{"compound": "AsPSe3", "space_group": "R3m", "method": "r2SCAN+rVV10", "E_form [eV atom⁻¹]": 0.00}
{"compound": "SnF2", "space_group": "P4_2/mnm", "method": "r2SCAN", "calculated band-gap energy [eV]": 2.76}
{"compound": "Zn2(NH2)F3", "space_group": "Pnma", "method": "r2SCAN", "high-frequency relative permittivity": 2.40}
{"compound": "La4Te3", "space_group": "I-43d", "method": "a learned potential, quasi-harmonic to first order, on a structure that the potential relaxed and DFT didn't", "average linear thermal expansion coefficient at 300 K (machine-learning potential) [10⁻⁶/K]": 10.8, "linear thermal expansivity α averaged over 300–1000 K with a machine-learned force field [10⁻⁶/K]": 11.0, "average Grüneisen parameter at 300 K from a machine-learning potential": 1.68, "thermal pressure coefficient at 300 K from a machine-learning potential [MPa/K]": 2.20, "a-axis CTE at 300 K (MLIP) [10⁻⁶/K]": 10.8, "coefficient of thermal expansion in the b direction at 300 K calculated with a machine learning interatomic potential [10⁻⁶/K]": 10.8}
{"compound": "Mn2SeS", "space_group": "P-6m2", "method": "r2SCAN", "me* [m₀]": 0.82}
{"compound": "Li2CaGeO4", "space_group": "Pmn21", "method": "r2SCAN", "remark": "without LO-TO splitting", "highest phonon wavenumber at q = 0 (without LO–TO splitting) [1/cm]": 800}
{"compound": "RbMg2As2H", "space_group": "I4mm", "method": "r2SCAN", "E_form [eV atom⁻¹]": -0.63}
{"compound": "Ba3GaS4Cl", "space_group": "I4/mcm", "method": "r2SCAN+rVV10", "theoretical density [g cm⁻³]": 4.47, "E_compound − E_competing phases [meV per atom]": -28, "E_coh [eV atom⁻¹]": 4.79}